When the reaction NiCp2(g) + 4 SiH2I2(g) → NiSi2(s) + 2 CpH(g) + 2 SiI4(g) + 3 H2(g) is calculated with CCSD(T) with measured sublimation enthalpies and rev-vdW-DF2's formation energy of the solid, the ΔH_rxn(298 K) is -1.68 eV.
We ran ωB97M(2) with measured sublimation enthalpies on the reaction Mo(C6H6)(CO)3(g) + 6 O2(g) → Mo(s) + 6 CO2(g) + 3 CO(g) + 3 H2(g) (remark: the same calculation in ωB97M-V missed its lab check) and found that its ΔH_rxn(298 K) is -23.77 eV.
When the reaction MoCl5(g) + 13/2 SiH2I2(g) → MoSi2(s) + 5/4 SiCl4(g) + 13/4 SiI4(g) + 13/2 H2(g), per MoCl5 consumed is calculated with CCSD(T) with measured sublimation enthalpies and rev-vdW-DF2's formation energy of the solid, the ΔH_rxn(298 K) is -6.82 eV.
We ran ωB97M-V with measured sublimation enthalpies on the reaction Ru(CH2CHCHCH2)(PhEt)(g) + 8 H2(g) → Ru(s) + 4 C2H4(g) + 4 CH4(g) (PhEt: ethylbenzene) (remark: this method missed its lab check) and found that its ΔH_rxn(298 K) is -3.71 eV.
When the reaction 2 Ni(CH2CHCH2)2(g) + SiH3CH3(g) → Ni2Si(s) + 7/2 CH3CHCH2(g) + 1/2 CH2CCH2(g) + CH3(g) is calculated with CCSD(T) with measured sublimation enthalpies and rev-vdW-DF2's formation energy of the solid, the ΔH_rxn(298 K) is -1.73 eV.
When the reaction Rh(CH2CHCH2)(CO)2(g) + 3 O3(g) → Rh(s) + 5/6 CH3CHCH2(g) + 5/2 CO2(g) + 3 O2(g) is calculated with ωB97M(2) with measured sublimation enthalpies (remark: the same calculation in ωB97M-V missed its lab check), the ΔH_rxn(298 K) is -13.23 eV.
When the reaction 3 Rh(C2H4)2Cp(g) + 2 Si2H6(g) → Rh3Si4(s) + 3 CpH(g) + 6 C2H4(g) + 9/2 H2(g) is calculated with ωB97M-V with measured sublimation enthalpies and rev-vdW-DF2's formation energy of the solid (remark: this method missed its lab check), the ΔH_rxn(298 K) is -6.66 eV.
When the reaction Ti(C6H6)2(g) + AlH3(N(CH3)3)(g) → TiAl(s) + 11/6 C6H6(g) + N(CH3)3(g) + CH4(g) is calculated with CCSD(T) with measured sublimation enthalpies and rev-vdW-DF2's formation energy of the solid, the ΔH_rxn(298 K) is -1.43 eV.
When the reaction Ir(CH2CHCHCH2)Cp(g) + 47/2 H2O2(g) → Ir(s) + 9 CO2(g) + 29 H2O(g) is calculated with ωB97M(2) with measured sublimation enthalpies (remark: the same calculation in ωB97M-V missed its lab check), the ΔH_rxn(298 K) is -78.54 eV.
When the reaction Ti(C6H6)2(g) + Si2Cl6(g) + 3 H2(g) → TiSi2(s) + 2 C6H6(g) + 6 HCl(g) is calculated with CCSD(T) with measured sublimation enthalpies and rev-vdW-DF2's formation energy of the solid, the ΔH_rxn(298 K) is 2.55 eV.
When the reaction Co(Me-amd)2(g) + 2 SiH4(g) → CoSi2(s) + HMe-amd(g) + CH3NCNCH3(g) + 1/2 C2H4(g) + 4 H2(g) (HMe-amd: N,N'-dimethylacetamidine, Me-amd: N,N'-dimethylacetamidinate) is calculated with ωB97M-V with measured sublimation enthalpies and rev-vdW-DF2's formation energy of the solid (remark: this method missed its lab check), the ΔH_rxn(298 K) is -1.21 eV.
When the reaction Ni(tmeda)Cl2(g) + Si2H6(g) → NiSi(s) + tmeda(g) + SiCl2(g) + 3 H2(g) (tmeda: tetramethylethylenediamine) is calculated with ωB97M(2) with measured sublimation enthalpies and rev-vdW-DF2's formation energy of the solid (remark: the same calculation in ωB97M-V missed its lab check), the ΔH_rxn(298 K) is 0.02 eV.
We ran CCSD(T) with measured sublimation enthalpies and rev-vdW-DF2's formation energy of the solid on the reaction Ru(C6H6)(chd)(g) + 1/3 Si3H8(g) → RuSi(s) + 2 C6H6(g) + 7/3 H2(g) (chd: 1,3-cyclohexadiene) and found that its ΔH_rxn(298 K) is -2.39 eV.
When the reaction TaBr5(g) + 7/3 [AlCl3]2(g) + 7 H2(g) → Al3Ta(s) + 5/3 AlBr3(g) + 14 HCl(g) is calculated with ωB97M(2) with measured sublimation enthalpies and rev-vdW-DF2's formation energy of the solid (remark: the same calculation in ωB97M-V missed its lab check), the ΔH_rxn(298 K) is 14.85 eV.
When the reaction NbH3Cp2(g) + 2 SiH3CH3(g) → NbSi2(s) + 2 CpH(g) + 5/2 H2(g) + 2 CH4(g) is calculated with ωB97M(2) with measured sublimation enthalpies and rev-vdW-DF2's formation energy of the solid (remark: the same calculation in ωB97M-V missed its lab check), the ΔH_rxn(298 K) is -1.16 eV.
When the reaction 4 Al(CH3)3(g) + RhCl3(g) → RhAl(s) + 3 Al(CH3)2Cl(g) + 6 CH3(g) is calculated with CCSD(T) with measured sublimation enthalpies and rev-vdW-DF2's formation energy of the solid, the ΔH_rxn(298 K) is 0.83 eV.
We ran ωB97M-V with measured sublimation enthalpies and rev-vdW-DF2's formation energy of the solid on the reaction PtF6(g) + 5/4 Si2H6(g) → PtSi(s) + 3/2 SiF4(g) + 15/4 H2(g) (remark: this method missed its lab check) and found that its ΔH_rxn(298 K) is -21.03 eV.